r2SCAN meta-GGA run on Zn2GeO4 in P4122 finished: elastic stiffness constant C11 = 317 GPa, elastic stiffness constant C12 = 104 GPa, elastic stiffness constant C13 = 152 GPa, elastic stiffness constant C33 = 238 GPa, elastic stiffness constant C44 = 105 GPa, elastic stiffness constant C66 = 50.5 GPa
r2SCAN meta-GGA run on MoAs2 in C2/m finished: molybdenum 4d occupation number per atom = 5.4, centroid of the occupied Mo 4d PDOS (E_F = 0) = -3.09 eV, arsenic 4s occupation number per atom = 1.6, centroid of the occupied As 4s PDOS (E_F = 0) = -11.75 eV, arsenic 4p occupation number per atom = 3.3, centroid of the occupied As 4p PDOS (E_F = 0) = -4.29 eV
r2SCAN+rVV10 run on CsGdPo2 in R-3m finished: magnitude of C_Q(Gd) = 18.3 MHz, highest nuclear quadrupole resonance frequency of gadolinium = 9.19 MHz, EFG V_zz (Po) = -0.79 ×10²¹ V/m², η_Q(Po) = 0.11
r2SCAN meta-GGA run on Ca4MgRu in C2/c finished: D(E_F) = 0.69 per eV per atom
r2SCAN meta-GGA run on Sc2Ru5InSi2 in P4/mbm finished: indium 5p occupation number per atom = 2.2, centroid of the occupied In 5p PDOS (E_F = 0) = -2.91 eV, silicon 3p occupation number per atom = 2.6, centroid of the occupied Si 3p PDOS (E_F = 0) = -4.13 eV
HSE06 hybrid DFT run on C10H12Br4N2Pb in C2/m finished: calculated bandgap energy = 1.25 eV
r2SCAN+rVV10 run on C16H16Cl2GaNO3 in P-1 finished: EFG V_zz (N) = -3.79 ×10²¹ V/m², η_Q(N) = 0.95, magnitude of C_Q(N) = 1.87 MHz, highest nuclear quadrupole resonance frequency of nitrogen = 1.85 MHz, EFG V_zz (Ga) = -14.2 ×10²¹ V/m², η_Q(Ga) = 0.06
r2SCAN meta-GGA run on Rb6NpO6 in R-3 finished: formation enthalpy = -2.06 eV atom⁻¹
r2SCAN meta-GGA run on V3W in P4/mmm finished: ε_2^inter(3 eV) = 20, ε_2^inter(5 eV) = 15
r2SCAN+rVV10 run on CuHg2GaTe4 in I-42m finished: K = 49.5 GPa
r2SCAN+rVV10 run on TlCuRhCl6 in C2 finished: spontaneous magnetization = 0.051 T
r2SCAN+U+rVV10 run on (NH4)2Ni(H2P2O7)2·2H2O in P-1 finished: E_VBM − E_VBM(opposite spin) = 0.06 eV, CBM offset between the two spin channels = 0.57 eV
HSE06 hybrid DFT run on Rb3PdO2 in Pnnm finished: largest magnitude of the magnetisation integrated over one Pd-centred atomic sphere = 0.51 Bohr magnetons, largest magnitude of the magnetisation integrated over one O-centred atomic sphere = 0.21 Bohr magnetons
r2SCAN meta-GGA run on HfIr6Si4 in P-6m2 finished: reflectivity at 450 nm = 44 %, reflectivity at 550 nm = 49 %, reflectivity at 633 nm = 50 %, reflectivity at 650 nm = 50 %
r2SCAN+rVV10 run on NpOAt in P4/nmm finished: neptunium 6d occupation number per atom = 1.4, occupied Np 6d band centre relative to the VBM = -4.82 eV, neptunium 5f occupation number per atom = 4.2, occupied Np 5f band centre relative to the VBM = -0.39 eV, oxygen 2p occupation number per atom = 4.7, occupied O 2p band centre relative to the VBM = -5.24 eV
r2SCAN+rVV10 run on C8H8I2NO2Rh in P-1 finished: energy above the hull (EAH) = 216 meV/atom, energy of cohesion = 4.76 eV atom⁻¹, ρ_calc = 2.72 g/cm3, E_form (SOC) = -0.230 eV atom⁻¹